DFT results

[r2SCAN+rVV10] Tl₃TcF₇ [Cm]: electron effective mass mn* (density of states) = 16 m₀, conduction band effective density of states Nc at 300 K = 1.6e+21 cm⁻³, energy offset of the next same-spin conduction band = 0.00 eV, mh = 8.1 m₀, hole density-of-states effective mass = 7.6 m₀, effective density of states for holes at T = 300 K = 5.3e+20 cm⁻³
[r²SCAN] Tb₃DyN₄ [Pm3̄m]: E_form = -1.95 eV/atom
[r²SCAN] HfPdCuZn [F4̄3m]: L* value = 69, CIELAB red-green coordinate a* = 20, b* (CIELAB color) = 7, chroma in the CIE L*a*b* colour space = 21
[HSE06] Cr₄OF₁₁ [P1̄]: size of the largest magnetic moment inside any chromium atomic sphere = 2.44 μB, size of the largest magnetic moment inside any oxygen atomic sphere = 0.48 μB
[r²SCAN] MgScZrS₄ [Imma]: R at λ = 450 nm = 23 %, R at λ = 550 nm = 16 %, R at λ = 633 nm = 13 %, R at λ = 650 nm = 12 %
[r2SCAN+U] sodium hexachlorotitanate(III) [P2₁/c]: Vzz at the Ti nucleus = 9.14 ×10²¹ V/m², electric field gradient asymmetry η at the titanium nucleus = 0.04, Ti quadrupolar coupling constant CQ (absolute value) = 54.6 MHz, highest pure quadrupole resonance frequency of titanium = 11.7 MHz
[r2SCAN+rVV10] AgTaTe₄ [P1̄]: electronic density of states N(EF) with SO coupling = 0.18 per eV per atom
[r²SCAN] Ac₂AsH₃ [C2/m]: distance between nearest hydrogen atoms = 2.29 angstrom, nearest-neighbour bond length d(Ac–H) = 2.40 angstrom, nearest-neighbour bond length d(Ac–As) = 3.20 angstrom
[r²SCAN] K₃LiNp₂O₆ [C2/m]: E_form = -2.64 eV/atom
[r²SCAN] GaPu₃S₆ [Cmc2₁]: Vzz at the Ga nucleus = -1.87 ×10²¹ V/m², electric field gradient asymmetry η at the gallium nucleus = 0.19, Ga quadrupolar coupling constant CQ (absolute value) = 7.72 MHz, highest pure quadrupole resonance frequency of gallium = 3.88 MHz
[r2SCAN+U] CaNi₂O₄ [C2/c]: second-order elastic constant C11 = 94.5 GPa, second-order elastic constant C12 = 115 GPa, second-order elastic constant C13 = 113 GPa, second-order elastic constant C22 = 233 GPa, second-order elastic constant C23 = 164 GPa, second-order elastic constant C33 = 189 GPa
[r²SCAN] BaZnSn [P6₃/mmc]: ε2^inter(0.5 eV) = 7.7, ε2^inter(0.75 eV) = 6.8, ε2^inter(1 eV) = 8.7, ε2^inter(1.25 eV) = 24, ε2^inter(1.5 eV) = 25, ε2^inter(2 eV) = 12
[r²SCAN] Mg₅Ge₂Bi₂ [Cmce]: electron occupation of the 6p subshell per bismuth atom = 4.3, occupied Bi 6p band center relative to the Fermi level = -2.68 eV
[r²SCAN] CaPdAgAu [I4̄m2]: ε2^inter(0.5 eV) = 8.5, ε2^inter(0.75 eV) = 17, ε2^inter(1 eV) = 29, ε2^inter(1.25 eV) = 33, ε2^inter(1.5 eV) = 18, ε2^inter(2 eV) = 10
[HSE06] BaAg₂SiSe₂S₂ [C2]: theoretical minimum direct band gap = 1.84 eV, theoretical band gap including spin-orbit coupling = 1.56 eV
[r²SCAN] TiTaNi₄ [P4/mmm]: electron occupation of the 3d subshell per titanium atom = 2.9, occupied Ti 3d band center relative to the Fermi level = -2.08 eV, electron occupation of the 5d subshell per tantalum atom = 4.1, occupied Ta 5d band center relative to the Fermi level = -3.15 eV, electron occupation of the 3d subshell per nickel atom = 8.8, occupied Ni 3d band center relative to the Fermi level = -1.96 eV